First-principles data

clean (0001) surface of ruthenium, C atom (in C9H15Pt; bonded to H, 2 C and Pt, and to Ru of the surface; C-C 1.46 to 1.48 Å, C-Pt 2.41 Å, C-surface Ru 2.32 Å; one of 2 alike) of the adsorbed product of the step Pt(MeCp)Me3 → C9H15Pt* + H* (Pt(MeCp)Me3 dissociates at a C-H bond of the ring's methyl), coverage 0.99 per nm² by r2SCAN on r2SCAN+rVV10 geometries (remark: the product may have lower forms) -> Q_Bader of C (ground state) -0.20 e, Bader charge of C with the core hole (hole charge included) -1.20 e, extra electrons in the adsorbate's Bader volumes with the core hole relative to the ground state (overestimate of charge transfer) 0.81
amorphous SiO2 with a surface OH density of 4.1 nm⁻², C atom (in C7H8OSi; bonded to 2 C and Si) of the adsorbed product of the step O-H* + O-SiPh(OMe)2* → (O)2SiPh(OMe)* + MeOH (earlier: SiPh(OMe)3 binds at O-H and loses OMe as MeOH), coverage 0.69 per nm² by r2SCAN on r2SCAN+rVV10 geometries (remark: one small patch, and a learned potential made the glass; the surface is metastable, as it has a lower form; the product may have lower forms) -> Q_Bader of C (ground state) -0.68 e, Bader charge of C with the core hole (hole charge included) -1.52 e, extra electrons in the adsorbate's Bader volumes with the core hole relative to the ground state (overestimate of charge transfer) 0.10
bare Ir(111), C atom (bonded to O and Mo, and to Ir of the surface; one of 3 alike) of intact adsorbed Mo(CO)6, coverage 0.98 per nm² by r2SCAN on r2SCAN+rVV10 geometries (remark: at best metastable, as a reacted form is lower) -> Q_Bader of C (ground state) 0.83 e, Bader charge of C with the core hole (hole charge included) 0.13 e, extra electrons in the adsorbate's Bader volumes with the core hole relative to the ground state (overestimate of charge transfer) 1.05, range of initial-state C 1s core-level shifts among like atoms (max − min) 0.12 eV
half-monolayer (2×1) phase of O in triply coordinated sites on Mo(110), C atom (bonded to H, N and 2 C; one of 2 alike) of intact adsorbed SiH3(NiPr2), coverage 0.89 per nm² by r2SCAN on r2SCAN+rVV10 geometries (remark: at best metastable, as a reacted form is lower; the hole is probably overscreened in this small cell) -> Bader charge of C with the core hole (hole charge included) -0.72 e, extra electrons in the adsorbate's Bader volumes with the core hole relative to the ground state (overestimate of charge transfer) 0.29